First-principles data

| Crystal | Space group | Method | Result |
|---|---|---|---|
| MnSbO3F | Cc | r2SCAN+U | formation energy -2.01 eV per atom |
| Ba$_2$NaO$_6$Re | #225 | r²SCAN | net magnetic moment 0.00 μB per atom |
| HfZr3Ni2 | Fmm2 | r²SCAN | density 8.68 g/cm³; energy above competing phases 11 meV/atom; cohesive energy 5.76 eV/atom; states at Fermi level 0.86 per eV per atom |
| rhombohedral F$_3$Fe | - | r2SCAN+U | weak magnetisation μ0M 8.6 mT |